Simulation summary

Formula  Space group  System  Functional  Remark  Result
bare W(110) slab  -  reaction [C6H4N3]H* + HfCl4 → [C6H4N3]HfCl3* + HCl at a full inhibitor layer of benzotriazole (bound by benzotriazole → C6H5N3*; 2.0 per nm²), cell footprint 1.48 nm², gas pressure set to 10 Pa  transition-state theory on r²SCAN+rVV10  not checked against measurements; an unconfirmed saddle; with estimated vibrations  log10 of the prefactor of the reaction from the adsorbed state in s⁻¹ (250 °C) 13.1; log10 of the rate constant of the reaction from the adsorbed state in s⁻¹ (250 °C) -1.5
the reaction MoO* → Mo* + O* on Mo/N-terminated β-Mo2N(001)  -  -  r²SCAN+rVV10//rev-vdW-DF2  the same calculation in rev-vdW-DF2 missed its lab check; the saddle has no imaginary mode on a rigid slab  activation barrier from the adsorbed reactant 1.14 eV
YAG (yttrium aluminium garnet)  Ia-3d  substitutional Ta on the Al site, 16a site, 6-fold coordinated by O, average neighbour distance 1.92 Å, with elemental reservoirs  r²SCAN with HSE06 band edges  not checked against measurements  formation energy with Fermi level in mid gap 0.32 eV; most stable charge with Fermi level in mid gap 2 e
OH-terminated amorphous SiO₂ (4.1 OH nm⁻²)  -  reaction O-H* + Ru(EtCp)2 → O-Ru(EtCp)* + EtCpH (Ru(EtCp)2 = bis(ethylcyclopentadienyl)ruthenium) at a full inhibitor layer of hexamethyldisilazane (bound by SiMe3(NHSiMe3) + H* → SiC3H9* + SiC3H11N; 2.8 per nm²), surface cell area 1.45 nm²  HSE06-D3(BJ)//r²SCAN+rVV10  not checked against measurements; from a constrained structure, not a true saddle; one patch of a glass that a learned potential made; the slab has a lower form  transition-state energy (relative to the separated reactants) 5.22 eV; activation barrier (from the adsorbed state) 5.83 eV
gas-phase reaction HF + Si(NH2)3 → H + SiF(NH2)3  -  second reactant: a molecular model of a K centre, which is a threefold Si with an unpaired electron; surface modeled: silicon nitride  PW6B95-D3(BJ)//ωB97X-D3(BJ)  not checked against measurements  activation enthalpy at 298 K (from separated reactants, doublet path) 30.3 kJ/mol
amorphous InGaZnO4 (cooled at 270 K/ps)  -  In atom (bonded to 6 O at 2.07 to 2.42 Å), defect-free, quenched sample 7  r²SCAN with semicore states  such values missed their lab check, which had only other elements; a learned potential made the glass  quadrupole coupling C_Q of ¹¹⁵In -278 MHz
zinc-blende Ge₀.₅Si₀.₅  -  O interstitial defect, ordered model, charge q = 0, n_def = 1×10²⁰ cm⁻³  HSE06 (partly with r²SCAN force constants) + T-matrix and Boltzmann transport  the same calculation in r2SCAN missed its lab check; from a small supercell, whose images affect the defect strongly; the real, disordered material conducts heat much less well; rough, as an atom is too loosely held to be harmonic  lattice thermal conductivity at 200 K 92.7 W/(m K); lattice thermal conductivity at 400 K 53.5 W/(m K); lattice thermal conductivity at 600 K 39.4 W/(m K)
elementary reaction Ta(NH)I* + H* → Ta(NH)* + HI* on ε-TaN(10-11) with N termination  -  -  harmonic transition-state theory on rev-vdW-DF2  this method missed its lab check on barriers; only an estimate, as no saddle converged  log10 of the forward rate constant in s⁻¹ (200 °C, per site at unit coverages) -13.1; log10 of the forward rate constant in s⁻¹ (300 °C, per site at unit coverages) -8.3; log10 of the forward rate constant in s⁻¹ (400 °C, per site at unit coverages) -4.9
β-trisilicon tetranitride  -  substitutional C on the Si site neighboring substitutional Mg on the Si site, charge -2, C1 symmetry, local vibrational mode: the 2nd highest of 3 found about its light atoms  PBEsol at r²SCAN's lattice  further local modes may be missing  harmonic wavenumber 1186 cm-1
a free-standing (001) film of 3 cation layers cut from tetragonal (P42/nmc) ZrO2  -  indexed on a 3.6 × 3.6 × 5.2 Å cell, bare  r²SCAN+rVV10  not checked against measurements; the k-mesh can miss a band edge  electron affinity (from the bulk band edge, mean of both faces) 3.31 eV
bare Ru(0001) slab  -  inhibitor layer of 1-hexene (bound by BuCHCH2 → C6H11* + ½ H2), surface cell area 1.57 nm²  r²SCAN+rVV10  this method missed its lab check on layers' densities and losses  reaction energy per added molecule (from 0 to 0.6 per nm²) -1.88 eV; reaction energy per added molecule (from 0.6 to 1.3 per nm²) -1.83 eV; reaction energy per added molecule (from 1.3 to 1.9 per nm²) -1.82 eV; reaction energy per added molecule (from 1.9 to 2.5 per nm²) -1.48 eV; reaction energy per added molecule (from 2.5 to 3.2 per nm²) -0.77 eV; reaction energy per added molecule (from 3.2 to 3.8 per nm²) -1.58 eV
4H-carborundum  -  substitutional Be on the C site, k configuration on the C sublattice, M(q = -1) = 1 μ_B, M(q = -2) = 0 μ_B  HSE06 + one-dimensional multiphonon theory  the same atoms are lower as another defect; such values missed their lab check badly, and real capture can be far faster  direct multiphonon capture cross-section at 300 K (electron capture at charge -1) 1.4e-20 cm²; direct multiphonon capture cross-section at 150 K (electron capture at charge -1) 3e-21 cm²; direct multiphonon capture cross-section at 450 K (electron capture at charge -1) 3.4e-20 cm²; direct multiphonon capture coefficient at 300 K (electron capture at charge -1) 2.7e-13 cm³/s; activation energy of the capture cross-section near 300 K (electron capture at charge -1) 0.06 eV
SrTl₂  P6₃/mmc  r2SCAN-relaxed structure  r²SCAN with spin–orbit coupling + Boltzmann transport with a constant mean free path  the same calculation in r2SCAN missed its lab check  apparent carrier density from the size of the mean Hall coefficient at 295 K 0.143 ×10²² cm⁻³; Hall mobility at 295 K per nm of mean free path 7.67 cm²/(V s)
AlN(0001) with 75% NH₂ and 25% NH₃ on the top-layer Al sites  -  F atom (in C5HF6O2, which has no bond to the surface; bonded to C; one of 6 alike) of reacted hexafluoroacetylacetone (enol) (split into C5HF6O2 (with no bond to the surface) and H (on N)), adsorption density 1.00 nm⁻²  HSE06 ΔSCF on r²SCAN+rVV10 geometries  not checked against measurements; the slab has an unscreened polarization field; other products may be lower  core-level F 1s binding-energy shift (relative to F bonded to C in gaseous Hhfac, 1.34 Å from its heavy neighbour) -2.66 eV
the gas-phase dissociative electron attachment e⁻ + InCl2(NSi2H6) → InCl(NSi2H6)⁻ + Cl  -  -  CCSD(T)//ωB97X-D3(BJ)  not checked against measurements  thermochemical threshold energy at 0 K 0.49 eV
gaseous SnMe3(SiMe3)  -  name: trimethyl(trimethylsilyl)tin  ωB97M-V without VV10//ωB97X-D3(BJ)  -  dipole moment 0.79 D
reaction IF₇(g) → IF₆(g) + F(g)  -  -  PBE0-D3(BJ)//ωB97X-D3(BJ)  not checked against measurements  bond dissociation energy at 0 K 1.24 eV
Co(CO)₃/Co(0001) adsorption system  -  -  rev-vdW-DF2  a ligand is bound by another atom than usual  shortest bond from adsorbate Co to surface Co 2.36 Å; shortest bond from adsorbate C to surface Co 1.83 Å; longest Co-O bond length within the adsorbate 2.19 Å; longest C-O bond length within the adsorbate 1.24 Å; Co-C bond length within the adsorbate 1.91 Å
Rh self-diffusion along the coincidence interface of Rh(111) with bcc Ta(110)  -  6:5 coincidence cell, rotation angle 19.5°, Ta strained by -0.4% and -2.4%  RPBE  the same calculation in r2SCAN missed its lab check; an idealized interface; metastable, as the host can rebuild around the defect  activation energy including any defect formation (along [-101]) 2.89 eV; activation energy including any defect formation (along [1-21]) 2.90 eV
Mo((CH3)3CN) adsorbed on Mo(110) precovered with 10.7 O per nm²  -  1.12 nm² cell  optB88-vdW//rev-vdW-DF2  the same calculation in rev-vdW-DF2 missed its lab check on clean surfaces; the layer rearranges into a higher form than its reference, and a lower one may exist; a bond is so stretched that an adsorbate may be little more than its pieces; a ligand is bound by another atom than usual; the layer has a lower arrangement that the search missed  change in adsorption energy from the clean surface (positive if weaker) 1.11 eV
amorphous In-Ga-Zn oxide (In:Ga:Zn = 1:4:1)  -  In atom (bonded to 6 O; 3.88 Å from the defect) at interstitial H (charge -1; as H on metal; nearest metals Ga at 1.6 Å, Ga at 2.2 Å, Ga at 3.2 Å, Ga at 3.3 Å and In at 3.4 Å)  LAK on r²SCAN geometries  such values missed their lab check, which had only other elements; a learned potential made the glass; usually not the lowest form at this charge; includes a lasting rearrangement of the glass  quadrupole coupling C_Q of ¹¹⁵In -270 MHz
the gas-phase abstraction MoCl5 + H → MoCl4 + HCl  -  -  transition-state theory with Eckart tunneling on ωB97M-V//ωB97X-D3(BJ)  not checked against measurements  log10 of the rate constant in cm³ molecule⁻¹ s⁻¹ (100 °C, high-pressure limit) -11.3; log10 of the rate constant in cm³ molecule⁻¹ s⁻¹ (200 °C, high-pressure limit) -11.1; log10 of the rate constant in cm³ molecule⁻¹ s⁻¹ (300 °C, high-pressure limit) -10.9; log10 of the rate constant in cm³ molecule⁻¹ s⁻¹ (400 °C, high-pressure limit) -10.8
Al(CH3CH(CH2)CH3)2Cp adsorbed on Al/Sc-terminated Al3Sc(111)  -  -  rev-vdW-DF2  this method missed its lab check  formation energy (against Al(CH3CH(CH2)CH3)2Cp(g)) -1.58 eV; formation energy (against Al(s), CH4(g) and H2(g)) 9.31 eV
tetragonal (P42/nmc) HfO2 with Ti on 6.25% of the cation sites  -  clamped to the polar phase's (001) plane at -3% biaxial strain, in its own lowest orientation, one quasi-random Hf30Ti2O64 cell  DFT (PBEsol)  not checked against measurements; the tetragonal cell is distorted, and is tetragonal only on average  shortest edge of the pseudocubic cell 4.849 Å; middle edge of the pseudocubic cell 5.062 Å; longest edge of the pseudocubic cell 5.272 Å